* Co1 Pt2 W1 (#63): DFT (PBEsol) reflectance at 589 nm 62.53 %, index of refraction n for 589 nm light 4.767, optical constant k at λ = 589 nm 4.199, index of refraction n for 193 nm light 1.377, optical constant k at λ = 193 nm 2.258
* L12-ordered AgCu3, neutral Ag antisite on the Cu site (Ag(Cu)), simulation box of 32 atoms: DFT (r2SCAN) reflectance at 589 nm 74.46 %, index of refraction n for 589 nm light 0.851, optical constant k at λ = 589 nm 3.146, index of refraction n for 193 nm light 1.039, optical constant k at λ = 193 nm 1.439
* S5 Te3 V2 W2 (#6): r²SCAN-L reflectance at 589 nm 40.32 %, index of refraction n for 589 nm light 3.769, optical constant k at λ = 589 nm 1.586, index of refraction n for 193 nm light 1.536, optical constant k at λ = 193 nm 1.756
* Cu1 Pd1 Sn1 (#129): DFT (PBEsol) reflectance at 589 nm 74.72 %, index of refraction n for 589 nm light 1.018, optical constant k at λ = 589 nm 3.470, optical constant k at λ = 193 nm 1.940
* O3 Se8 Te1 (#5): rev-vdW-DF2 reflectance at 589 nm 44.12 %, index of refraction n for 589 nm light 4.284, optical constant k at λ = 589 nm 1.657, index of refraction n for 193 nm light 1.541, optical constant k at λ = 193 nm 1.331
* Au3 In4 Mg4 Pd1 Zr4 (#215): DFT (r2SCAN) reflectance at 589 nm 43.19 %, index of refraction n for 589 nm light 2.974, optical constant k at λ = 589 nm 2.269, index of refraction n for 193 nm light 1.325, optical constant k at λ = 193 nm 2.600
* Al3 Hf1 Pt3 Zr2 (#38): DFT (r2SCAN) (remark: doubtful: the cells may differ in a second way, such as a distortion that only some of them made, so their differences needn't come from the stated change) reflectance at 589 nm 53.37 %, index of refraction n for 589 nm light 3.423, optical constant k at λ = 589 nm 3.131, index of refraction n for 193 nm light 1.884, optical constant k at λ = 193 nm 2.164
* V2SeS (Pmc21): DFT (PBEsol) reflectance at 589 nm 54.09 %, index of refraction n for 589 nm light 3.305, index of refraction n for 193 nm light 2.139, optical constant k at λ = 193 nm 2.502
* orthorhombic-II ZrO2: HSE06+BSE reflectance at 589 nm 18.08 %, index of refraction n for 589 nm light 2.479 [expt.: ZrO2 (phase not stated): refractive index = 2.19]
* Ge3 Hf1 O8 (#3): HSE06+BSE reflectance at 589 nm 12.69 %, index of refraction n for 589 nm light 2.107
* Al2 Ca2 Mg1 Tl4 (#12): DFT (PBEsol) reflectance at 589 nm 70.72 %, index of refraction n for 589 nm light 2.487, optical constant k at λ = 589 nm 4.671, index of refraction n for 193 nm light 0.369, optical constant k at λ = 193 nm 1.779
* cubic BN, Cl incorporated on the N sublattice (Cl(N)), 1 out of 16: TASK reflectance at 589 nm 13.90 %, index of refraction n for 589 nm light 1.764, optical constant k at λ = 589 nm 0.746, index of refraction n for 193 nm light 2.145, optical constant k at λ = 193 nm 0.093
* Ba1 O9 Si4 (#188), Bi incorporated on the Si sublattice (Bi(Si)) (6-fold site), 1 out of 8: DFT (PBEsol) reflectance at 589 nm 10.45 %, index of refraction n for 589 nm light 1.942, optical constant k at λ = 589 nm 0.138, index of refraction n for 193 nm light 2.141, optical constant k at λ = 193 nm 0.248
* Ir1 Pb2 Sn2 (#30): DFT (PBEsol) reflectance at 589 nm 62.97 %, index of refraction n for 193 nm light 0.742, optical constant k at λ = 193 nm 2.281
* Ge6 Mo2 Nb1 Si2 W1 (#44): DFT (PBEsol) reflectance at 589 nm 56.95 %, index of refraction n for 589 nm light 5.393, optical constant k at λ = 589 nm 3.040, index of refraction n for 193 nm light 2.048, optical constant k at λ = 193 nm 3.951
* Co12 Hf1 Si8 Ti1 (#187): DFT (r2SCAN) reflectance at 589 nm 49.14 %, index of refraction n for 589 nm light 3.279, optical constant k at λ = 589 nm 2.735, index of refraction n for 193 nm light 2.110, optical constant k at λ = 193 nm 2.123